Simulation summary

crystal & space group & theory & result \\
\hline
orthorhombic CrSeBr & No. 59 & r²SCAN+rVV10 & electron effective mass parallel to the layers 0.42 m₀; DOS effective mass md* of the conduction band 2.1 m₀; electron effective density of states (Nc) at 300 K 7.7e+19 cm^-3; separation between the lowest conduction band and the next one of the same spin 0.00 eV; energy offset to the CBM of the other spin channel 1.43 eV; effective mass of holes 0.23 m₀ \\
monoclinic VSbS₄ & No. 12 & r²SCAN+rVV10 & electron effective mass parallel to the layers 0.76 m₀; DOS effective mass md* of the conduction band 2.6 m₀; electron effective density of states (Nc) at 300 K 1e+20 cm^-3; separation between the lowest conduction band and the next one of the same spin 0.20 eV; effective mass of holes 1.7 m₀; in-plane hole mass 1.2 m₀ \\